GaInCa2N2(100) surface (P4mm), outermost layer half a layer of CaGaN, subsurface CaInN
functional: r2SCAN
directionally averaged tensile surface stress: 0.4 N/m